Calculated properties

Crystal & Symmetry & Case & Method & Remark & Result \\
\hline
C40 CrSi2 & P6222 & Ir substituting for Si, 1 in 18 & LDA & doubtful: it includes the strain energy of another functional's geometry & substitutional energy 1.8 eV \\
orthorhombic Pt$_3$Ni$_2$Al & Cmmm & (0 1 0) facet, 17.4 Å thick layer & HSE06 & - & calculated VBM–CBM gap 0.0 eV \\